Compound & Symmetry & System & Theory & Remark & Result \\
\hline
CoZrSi & Pnma, #62 & (010) surface, 7.6 Å thick film & GGA-PBEsol & - & density of states within about 0.2 eV of the Fermi level 0.912 states/eV per atom \\
AlPd$_2$Pt & I4/mcm, #140 & (101) surface, 6.7 Å thick film & GGA-PBEsol & - & density of states within about 0.2 eV of the Fermi level 0.673 states/eV per atom \\
InPt$_2$Sc$_2$ & P4/mbm, #127 & (100) surface, 11.3 Å thick film & HSE06 & doubtful & density of states within about 0.2 eV of the Fermi level 0.344 states/eV per atom \\
B2 IrYb & - & (110) surface, 11.6 Å thick film & N12 & doubtful & density of states within about 0.2 eV of the Fermi level 0.572 states/eV per atom \\
Ti$_2$ZrTe$_6$ & P$\bar{3}$1m, #162 & - & r²SCAN+rVV10 & - & density of states within about 0.2 eV of the Fermi level 0.393 states/eV per atom \\
Au$_6$GeBi$_2$ & P$\bar{3}$m1, #164 & (0001) surface, 12.3 Å thick film & LDA & doubtful & density of states within about 0.2 eV of the Fermi level 0.345 states/eV per atom \\
Ta10Nb & - & (001) film, about 7 Å thick ({510} on the underlying cubic axes), with Ti for the outermost Ta & r²SCAN & - & density of states within about 0.2 eV of the Fermi level 1.161 states/eV per atom \\
MgLaPd2Ge2 & - & (10-10) film, about 8 Å thick (on the ordered crystal's own axes), with Pt for the outermost Pd & r²SCAN & - & density of states within about 0.2 eV of the Fermi level 0.400 states/eV per atom \\
YPdNiIn & F-43m & (110) surface, 7.0 Å film & r²SCAN+rVV10 & - & density of states within about 0.2 eV of the Fermi level 0.631 states/eV per atom \\
TaIr2 & - & (010) film, about 12 Å thick, with Au for the outermost Ir & HSE06 & - & density of states within about 0.2 eV of the Fermi level 0.320 states/eV per atom \\
WTa$_3$C$_3$ & R3m, #160 & (11$\bar{2}$0) surface, 6.1 Å thick film & HSE06 & - & density of states within about 0.2 eV of the Fermi level 0.468 states/eV per atom \\
Rh$_4$CrTi$_5$ & P4/mmm, #123 & - & HSE06 & - & density of states within about 0.2 eV of the Fermi level 0.410 states/eV per atom \\
Pd$_5$ZrSc$_4$ & P4/mmm, #123 & - & SG4 & - & density of states within about 0.2 eV of the Fermi level 0.790 states/eV per atom \\
Al$_2$Co$_3$Si & P4/mmm, #123 & (110) surface, 7.9 Å thick film & HISS & - & density of states within about 0.2 eV of the Fermi level 0.247 states/eV per atom; spin polarisation near the Fermi level 25.27 %; largest spin moment on one atom 1.763 μB \\
Hg$_3$Y & P6$_3$/mmc, #194 & (10$\bar{1}$0) surface, 11.3 Å thick film & r²SCAN & - & density of states within about 0.2 eV of the Fermi level 0.642 states/eV per atom \\
tetragonal CeRh$_2$Ge$_2$ & No. 139 & - & HSE06 & - & density of states within about 0.2 eV of the Fermi level 0.353 states/eV per atom \\